Simulation summary

Ga3Cu2Ba (space group Cmcm) by DFT (r2SCAN) => ratio of absorption cross-section to particle volume for a small sphere suspended in water at wavelengths of 400 to 700 nm 12 μm²/μm³, ratio of absorption cross-section to particle volume for a small sphere suspended in water at wavelengths of 700 to 1350 nm 3.3 μm²/μm³
V6BaK4O18 (space group R3c) by DFT (r2SCAN) => formation energy -2.63 eV/atom